Crystal & Symmetry & Method & Result \\
\hline
Zn2Mn(PO4)2 & P-1 & r2SCAN+U shifted to the HSE06 gap & refractive index in the long-wavelength limit 1.71; ion-clamped dielectric constant 2.91; RI at 589 nm 1.72; static electronic birefringence 0.033; double refraction for 589 nm light 0.034; Abbe number 64 \\
C12H10N4O2 & P2_1/c & r2SCAN+rVV10 shifted to the HSE06 gap & refractive index in the long-wavelength limit 1.87; ion-clamped dielectric constant 3.50; RI at 589 nm 1.94; static electronic birefringence 0.345; double refraction for 589 nm light 0.404; Abbe number 16 \\
LiAc2SbO6 & C2/m & r2SCAN shifted to the HSE06 gap & refractive index in the long-wavelength limit 1.98; ion-clamped dielectric constant 3.91; RI at 589 nm 2.01; static electronic birefringence 0.023; double refraction for 589 nm light 0.024; Abbe number 50 \\
RbTl2VBr6 & R-3 & r2SCAN+U+rVV10 shifted to the HSE06 gap & refractive index in the long-wavelength limit 1.95; ion-clamped dielectric constant 3.79; RI at 589 nm 2.03; static electronic birefringence 0.012; double refraction for 589 nm light 0.031; energy at which direct absorption first reaches 1 per micrometre 2.65 eV \\
YSc3O6 & Ia-3 & r2SCAN shifted to the HSE06 gap & refractive index in the long-wavelength limit 1.96; ion-clamped dielectric constant 3.83; RI at 589 nm 1.99; Abbe number 41; energy at which direct absorption first reaches 1 per micrometre 6.10 eV; theoretical absorption onset energy minus bandgap 0.69 eV \\
Tm(SeO3)F & P21/c & r2SCAN shifted to the HSE06 gap & refractive index in the long-wavelength limit 1.85; ion-clamped dielectric constant 3.43; RI at 589 nm 1.88; static electronic birefringence 0.154; double refraction for 589 nm light 0.163; Abbe number 45 \\
W2MoSe4S2 & P3m1 & r2SCAN shifted to the HSE06 gap+SOC & refractive index in the long-wavelength limit 3.42; ion-clamped dielectric constant 11.7; RI at 589 nm 4.20; static electronic birefringence 0.750; double refraction for 589 nm light 1.460; energy at which direct absorption first reaches 1 per micrometre 1.67 eV \\
RaPuF6 & R-3m & r2SCAN shifted to the HSE06 gap & refractive index in the long-wavelength limit 1.36; ion-clamped dielectric constant 1.86; RI at 589 nm 1.37; static electronic birefringence 0.016; double refraction for 589 nm light 0.017; Abbe number 71 \\